Task: estimate the r²SCAN result for an O atom (bonded to 2 In and 2 Zn; 3.31 Å from the defect) at interstitial H (charge -1; as H on metal; nearest metals In at 1.8 Å, Zn at 1.9 Å, In at 2.7 Å, Zn at 2.8 Å and Zn at 3.6 Å) in amorphous In-Ga-Zn-O (In:Ga:Zn = 5:1:3) (remark: such values missed their lab check; a learned potential made the glass; usually not the lowest form at this charge).
Answer: quadrupole coupling C_Q of ¹⁷O -1.74 MHz and field-gradient asymmetry η 0.78

Q: What does r²SCAN give for hexagonal copper(II) sulfide?
A: The lattice constant a is 3.770 Å and the lattice constant c is 16.345 Å.
Experimentally, it has a = 3.794, c = 16.351 Å (covellite).

Task: estimate the r²SCAN+rVV10 result for a Mo atom (in C8H27MoN4; bonded to 4 N, and to O of the surface) of reacted Mo(NMe2)4 (turned into C8H27MoN4 (with H3 from the slab, on O)) on (111) face of TiN with a full O adlayer, one-third H-capped, occupying the positions of the missing next N layer (surface coverage 1.08 nm⁻²) (remark: an idealized termination; other products may be lower).
Answer: shortest bond length Mo-N 1.96 Å, longest bond length Mo-N 2.28 Å, bond length Mo-O (to the surface) 2.15 Å and height above the adsorbate-free surface's top heavy atom 2.3 Å

Q: What does binary-encounter-Bethe (BEB) theory on Hartree-Fock orbitals with an ωB97M-V threshold give for gaseous MgH(OEt) (name: ethoxohydridomagnesium) (remark: not checked against measurements)?
A: The peak total electron-impact ionization cross section is 11.0 Å² and the electron energy at the peak of the ionization cross section is 70 eV.

Task: estimate the PBE0-D3(BJ)/SMD//B3LYP-D4 result for the aqueous cleavage of the Si-Cl bond of SiH3-Cl by HF (3 further explicit waters, etchant at 1 mol/L, associative path) (remark: this method missed its lab check; no saddle was found, so a constrained structure stands in for it).
Answer: Gibbs energy of the second transition state relative to the separated reactants (Si-Cl breaks, 25 °C) 43.5 kJ/mol

Task: estimate the HSE06 result for a C vacancy with N in place of Si beside it near the interface of SiO2 on the polar faces of 4H-SiC (at a depth of 3.8 Å in 4H-SiC, measured from interface 1 between its Si face (0001) and SiO₂) (remark: one site in one model; the defect moves or rebonds away from this site).
Answer: net spin moment (charge state -3) 0.00 μB

Task: estimate the PBEsol on rescaled r²SCAN geometries result for a free-standing 0.71 nm thick (100) film of CoSi₂ (cobalt disilicide) in Fm3̄m, cubic (thickness 5 atomic layers, two Si-terminated surfaces, plus an ordered top-side N adlayer, areal density 7.1 at./nm², T = 300 K, I ∥ [011]) (remark: not checked against measurements).
Answer: ballistic conductance per width 5.04 G₀/nm, ballistic conductance per cross-sectional area 0.551 ×10¹⁵ S/m², ratio to the bulk's ballistic conductance per area 0.685, ratio to the bulk's conductivity (at the same constant relaxation time) 0.507 and ratio to the clean film's ballistic conductance (along the same crystal direction) 0.743

Task: estimate the r²SCAN-D4//ωB97X-D3(BJ) result for the gas-phase ion-pair process e⁻ + MoCl₅(NCO) → MoCl₅⁺ + NCO⁻ + e⁻ (remark: not checked against measurements).
Answer: thermochemical threshold energy at 0 K 7.49 eV

Task: estimate the LAK + Boltzmann transport with a constant mean free path result for the strontium aluminum silicide Sr₃Al₂Si₂ in Immm, orthorhombic (crystal structure from r²SCAN, cell edges a, b, c in order of increasing length) (remark: not checked against measurements).
Answer: transverse orbital magnetoresistance Δρ/ρ (averaged over three axes, with field times mean free path at 100 T nm) 0.55 %, transverse orbital magnetoresistance Δρ/ρ (averaged over three axes, with field times mean free path at 1000 T nm) 30 %, longitudinal orbital magnetoresistance Δρ/ρ (averaged over three axes, with field times mean free path at 100 T nm) 0.20 % and longitudinal orbital magnetoresistance Δρ/ρ (averaged over three axes, with field times mean free path at 1000 T nm) 8.2 %

Task: estimate the HISS result for a vacancy of O next to a vacancy of Si in α-quartz SiO2 in P3221 (net spin 0 μB at charge 0 and 1 μB at charge -1, in a metastable form at charge -1) (remark: a lower electronic state was found; the carrier changes its orbital on the way; one vibration describes it poorly; such barriers missed their lab check, and real ones can be far lower).
Answer: Marcus capture barrier (electron capture at charge 0) 0.00 eV, classical capture barrier from the configuration-coordinate curves (hole capture at charge -1) 0.03 eV and Marcus capture barrier (hole capture at charge -1) 0.00 eV

Task: estimate the PBEsol + Boltzmann transport with a constant mean free path result for intermetallic CrGa₄ in Im3̄m, cubic (r2SCAN-relaxed structure) (remark: the same calculation in r2SCAN missed its lab check; the mean Hall coefficient's sign depends on the scattering that is assumed; may not be converged).
Answer: ordinary weak-field Hall coefficient at 295 K (negative if electron-like) 55.6 ×10⁻¹⁰ m³/C

Q: What does rev-vdW-DF2 give for the decomposition of chemisorbed or physisorbed SiClN(CH₃)₂ to surface-bound SiN(CH₃)₂ and Cl on Ni/Si-terminated NiSi(111) (remark: this method missed its lab check; the surface itself rearranges)?
A: The activation barrier from the adsorbed reactant is 0.63 eV.

Q: What does DD-r²SCAN give for a lithium–hydrogen defect pair (Li_Ga–Hᵢ) in β-gallium oxide (lowest-energy configuration for each charge state) (remark: not checked against measurements)?
A: The transition level above valence band (0/-1) is 2.11 eV, the pressure coefficient of the transition level's height above the valence band (0/-1) is -7 meV/GPa and the pressure coefficient of the transition level's depth below the conduction band (0/-1) is 52 meV/GPa.

Q: What does PBEsol give for wurtzite ZnO with Cd on 25% of the cation sites (stress-free, one quasi-random Zn36Cd12O48 cell, uniform polarization reversal through the layered hexagonal structure) (remark: the same calculation in r2SCAN+rVV10 missed its lab check; real films switch at far lower fields)?
A: The intrinsic coercive field from the path's steepest slope (forward) is 17.1 MV/cm and the intrinsic coercive field from the path's steepest slope (backward) is 16.8 MV/cm.

Q: What does transition-state theory on HSE06-D3(BJ)//r²SCAN+rVV10 give for the reaction O-H* + GaMe3 → O-GaMe2* + CH4 (first ligand exchange) on monoclinic ZrO₂(1̄11) ALD starting surface with 4.5 bridging hydroxyls (OH) per nm² (surface cell area 1.33 nm²) (remark: r2SCAN+rVV10 missed its lab check on barriers)?
A: The log10 of the rate of crossing the barrier in s⁻¹ (from the gas at 1 Torr, per free site, 300 °C) is 2.6, the log10 of the rate of crossing the barrier in s⁻¹ (from the gas at 1 Torr, per free site, 400 °C) is 2.1, the log10 of the rate constant of crossing the barrier in s⁻¹ (from the adsorbed state, 100 °C) is -0.8, the log10 of the rate constant of crossing the barrier in s⁻¹ (from the adsorbed state, 200 °C) is 2.0, the log10 of the rate constant of crossing the barrier in s⁻¹ (from the adsorbed state, 300 °C) is 3.8 and the log10 of the rate constant of crossing the barrier in s⁻¹ (from the adsorbed state, 400 °C) is 5.1.

Q: What does r²SCAN ΔSCF give for an In atom (neighbours O at 2.05, 2.06, 2.16, 2.25, 2.37 and 2.51 Å; nearest metal Zn at 3.24 Å; 2.63 Å from the defect) at interstitial H (charge +1; as a hydroxyl; nearest metals Ga at 2.5 Å, In at 2.5 Å, In at 2.6 Å, Ga at 2.7 Å and In at 2.8 Å) in amorphous In-Ga-Zn oxide (In:Ga:Zn = 4:2:3) (remark: not checked against measurements; a learned potential made the glass; without the cell's charged background, about 0.2 eV higher per unit of positive charge)?
A: The core-level In 3d binding-energy shift (relative to its element's mean in the defect-free film) is 0.32 eV.